| Crystal | Symmetry | System | Method | Remark | Result |
|---|---|---|---|---|---|
| Al2AsP | R3m | - | PBE+D3(BJ) | - | hole effective mass (harmonic mean over directions) 0.277 m_0 |
| HgPNI2 | Amm2, #38 | external pressure of 3 GPa | rev-vdW-DF2 | - | hole effective mass (harmonic mean over directions) 0.716 m_0 |
| ordered CuCl0.25I0.75 | Cm, #8 | - | GFN1-xTB (tight binding) | - | hole effective mass (harmonic mean over directions) 1.166 m_0; arithmetic mean of the Voigt and Reuss shear moduli 16.19 GPa; E_Hill 44.09 GPa; polycrystalline Poisson's ratio ν (Hill average) 0.362; aggregate compressional wave velocity V_P 3.839 km/s |
| calcium cyanamide | R-3m, #166 | under +3% shear between [0001] and [1-100] | PBE | - | hole effective mass (harmonic mean over directions) 0.880 m_0; strain-induced change in total energy 0.409 meV/atom; tangential stress 0.300 GPa |
| ordered Mg0.5Zn0.5O | Pmn2_1, #31 | - | SCAN | doubtful | hole effective mass (harmonic mean over directions) 0.935 m_0 |
| Bi2Se2Te | - | ultrathin sheet | rSCAN | - | hole effective mass (harmonic mean over directions) 0.741 m_0 |
| TaVMoO8 | Cm, #8 | uniaxial strain ε = -2% along [001] | r²SCAN+rVV10 | - | hole effective mass (harmonic mean over directions) 2.222 m_0 |
| LuHf2NbO8 | Cmm2, #35 | - | LDA | - | hole effective mass (harmonic mean over directions) 2.671 m_0 |
| caesium selenide | P6_3/mmc, #194 | external pressure of 1 GPa | LDA | doubtful | hole effective mass (harmonic mean over directions) 0.696 m_0 |
| MgCdZnO3 | Imm2, #44 | - | PBE | - | hole effective mass (harmonic mean over directions) 0.568 m_0; arithmetic mean of the Voigt and Reuss shear moduli 32.51 GPa; E_Hill 88.87 GPa; polycrystalline Poisson's ratio ν (Hill average) 0.367; aggregate compressional wave velocity V_P 5.537 km/s |
| ordered AlP0.75As0.25 | R3m, #160 | - | r2SCAN | - | hole effective mass (harmonic mean over directions) 0.363 m_0 |
| AgMgHBr2 | P2/m, #10 | - | PW91 | doubtful | hole effective mass (harmonic mean over directions) 0.902 m_0 |